Simulation summary

Calculations on Ba3Al (Cmcm) with r2SCAN yield a C11 of 18.3 GPa, a C12 of 10.7 GPa, a C13 of 7.1 GPa, a C22 of 17.9 GPa, a C23 of 5.9 GPa and a C33 of 18.8 GPa.

With r2SCAN, we obtain for Y₈Ge₅Sb (I4̄) a C16 of 3.4 GPa.

Calculations on Hf₂Al₆Si (C2/m) with r2SCAN yield a C44 of 96.7 GPa, a C55 of 75.4 GPa, a C66 of 65.8 GPa, a C15 of 5.8 GPa, a C25 of -5.2 GPa and a C35 of 9.9 GPa.

With r2SCAN, we obtain for Fe₇Al₃ (C2/m) a C11 of 277 GPa, a C12 of 141 GPa, a C13 of 52.9 GPa, a C22 of 174 GPa, a C23 of 127 GPa and a C33 of 269 GPa.

With r2SCAN, we obtain for Zr₄Rh₃Pd (Pm) a C44 of 62.3 GPa, a C55 of 35.4 GPa, a C66 of 47.3 GPa, a C15 of 2.8 GPa, a C25 of 1.4 GPa and a C35 of -1.2 GPa.

With r2SCAN, we obtain for TiCuAl (Imma) a C44 of 94.7 GPa, a C55 of 89.6 GPa and a C66 of 86.6 GPa.

With r2SCAN, we obtain for Y₂ZnSi₃ (Imm2) a C11 of 130 GPa, a C12 of 50.5 GPa, a C13 of 68.3 GPa, a C22 of 176 GPa, a C23 of 54.5 GPa and a C33 of 228 GPa.

Calculations on Ba₂CaCu₃F₁₄ (C2/c) with r2SCAN yield a C11 of 108 GPa, a C12 of 52.1 GPa, a C13 of 43.0 GPa, a C22 of 118 GPa, a C23 of 47.5 GPa and a C33 of 122 GPa.

Calculations on Pd3PtSi4 (Pm) with r2SCAN yield a C46 of -2.2 GPa.

Calculations on Y₂Au₅Zn₅ (Pmmm) with r2SCAN yield a C11 of 199 GPa, a C12 of 76.9 GPa, a C13 of 91.2 GPa, a C22 of 172 GPa, a C23 of 85.0 GPa and a C33 of 166 GPa.

With r2SCAN+rVV10, we obtain for AsP3 (Pm) a C11 of 156 GPa, a C12 of 22.1 GPa, a C13 of -12.1 GPa, a C22 of 166 GPa, a C23 of 74.4 GPa and a C33 of 84.2 GPa.

Calculations on BaPdInSn₂ (I4mm) with r2SCAN yield a C11 of 97.1 GPa, a C12 of 29.9 GPa, a C13 of 45.5 GPa, a C33 of 93.3 GPa, a C44 of 26.8 GPa and a C66 of 25.4 GPa.

With r2SCAN+U, we obtain for Ba2Co(BO3)2 (C2/m) a C44 of 38.8 GPa, a C55 of 18.4 GPa, a C66 of 26.3 GPa, a C15 of 8.4 GPa, a C25 of 3.9 GPa and a C35 of 20.8 GPa.

With r2SCAN+rVV10, we obtain for La₃CI₅ (P1̄) a C11 of 35.7 GPa, a C12 of 10.8 GPa, a C13 of 9.8 GPa, a C22 of 45.0 GPa, a C23 of 11.4 GPa and a C33 of 39.9 GPa.

Calculations on Al₂Te₂BrCl (Cm) with r2SCAN+rVV10 yield a C11 of 27.3 GPa, a C12 of 3.4 GPa, a C13 of 8.7 GPa, a C22 of 57.9 GPa, a C23 of 4.3 GPa and a C33 of 16.5 GPa.

Calculations on Ag₃TaSe₄ (P4̄3m) with r2SCAN+rVV10 yield a C11 of 48.7 GPa, a C12 of 11.1 GPa and a C44 of 5.8 GPa.

With r2SCAN, we obtain for LaIrAl11 (C2/m) a C46 of -15.5 GPa.

With r2SCAN, we obtain for V₄MoFe₃ (Pmmm) a C44 of 88.3 GPa, a C55 of 83.4 GPa and a C66 of 87.4 GPa.

With r2SCAN, we obtain for Mn₄NiAuN₂ (P6̄m2) a C11 of 234 GPa, a C12 of 91.4 GPa, a C13 of 94.7 GPa, a C33 of 258 GPa and a C44 of 74.4 GPa.

Calculations on CoRhPd (Cmcm) with r2SCAN yield a C11 of 361 GPa, a C12 of 103 GPa, a C13 of 157 GPa, a C22 of 318 GPa, a C23 of 182 GPa and a C33 of 310 GPa.

With r2SCAN+U, we obtain for Ba₂Mn(PO₄)₂ (P2₁/c) a C46 of 5.4 GPa.

Calculations on Rb₂SeO₄ (rubidium selenate) (Pnma) with r2SCAN yield a C11 of 51.5 GPa, a C12 of 18.3 GPa, a C13 of 17.4 GPa, a C22 of 42.1 GPa, a C23 of 16.8 GPa and a C33 of 46.6 GPa.

Calculations on Ba₂BiGeS₅ (Cmc2₁) with r2SCAN+rVV10 yield a C44 of 17.9 GPa, a C55 of 31.2 GPa and a C66 of 23.8 GPa.

With r2SCAN, we obtain for YAg₂BiSe₄ (P2/m) a C46 of -4.1 GPa.

Calculations on HfRh6In5 (Cmmm) with r2SCAN yield a C11 of 265 GPa, a C12 of 111 GPa, a C13 of 154 GPa, a C22 of 265 GPa, a C23 of 152 GPa and a C33 of 216 GPa.

With r2SCAN, we obtain for Hf4NbC4 (I4/m) a C11 of 419 GPa, a C12 of 83.6 GPa, a C13 of 126 GPa, a C33 of 408 GPa, a C44 of 124 GPa and a C66 of 166 GPa.

With r2SCAN+U, we obtain for MnNbO4 (P2/c) (remark: elastically unstable) a C44 of 4.5 GPa, a C55 of 113 GPa, a C66 of -77.7 GPa, a C15 of 23.1 GPa, a C25 of 16.8 GPa and a C35 of 60.4 GPa.

Calculations on Lu₂GeO₅ (C2/c) with r2SCAN yield a C44 of 54.2 GPa, a C55 of 77.0 GPa, a C66 of 49.4 GPa, a C15 of -12.2 GPa, a C25 of -0.5 GPa and a C35 of 22.3 GPa.

With r2SCAN+rVV10, we obtain for Bi4Te3 (R-3m) a C11 of 72.5 GPa, a C12 of 21.9 GPa, a C13 of 22.4 GPa, a C33 of 34.6 GPa, a C44 of 22.8 GPa and a C14 of -12.4 GPa.

Calculations on Sr₂CuRuO₆ (Cm) with r2SCAN yield a C46 of 5.5 GPa.

With r2SCAN, we obtain for LaPdAl₃ (I4mm) a C11 of 152 GPa, a C12 of 44.7 GPa, a C13 of 69.9 GPa, a C33 of 144 GPa, a C44 of 51.2 GPa and a C66 of 47.3 GPa.

Calculations on Zr₂Pt₉Ga (P4/mmm) with r2SCAN yield a C11 of 326 GPa, a C12 of 195 GPa, a C13 of 194 GPa, a C33 of 324 GPa, a C44 of 113 GPa and a C66 of 116 GPa.